Crystal & Symmetry & Theory & Real relative permittivity (n² − k²) at 633 nm & Imaginary part of the relative permittivity at 633 nm \\
\hline
Ba$_4$AgIn & P4/mmm & r2SCAN & -3.9 & 9.0 \\
ScZrS2 & R3m & r2SCAN & -8.2 & 15 \\
Y$_4$C$_2$Se & R$\bar{3}$m & r²SCAN+rVV10 & 7.6 & 7.3 \\
Zr$_2$VMo$_3$ & R$\bar{3}$m & r2SCAN & -0.04 & 40 \\
CuAu$_4$ & C2/m & r2SCAN & -9.7 & 5.9 \\
Y3ZrPd12 & P4/mmm & r2SCAN & 24 & 23 \\
Sc5Ru4Sn & P4/mmm & r2SCAN & 2.6 & 16 \\
HfCoPtZn & F-43m & r2SCAN & 4.5 & 18 \\
Ti$_2$PdCu & I4/mmm & r2SCAN & -5.5 & 13 \\
Y$_2$AuGa & P4/mmm & r2SCAN & -5.8 & 21 \\
Mg5In4Al & P4/mmm & r2SCAN & -14 & 28 \\
Sc$_4$NiIn$_{12}$ & Im$\bar{3}$m & r2SCAN & -7.5 & 28 \\